Calculated properties

IrTl2SbO8 in Cmmm, no. 65 by MACE-MPA-0 (machine-learned potential) -> bulk modulus 113 GPa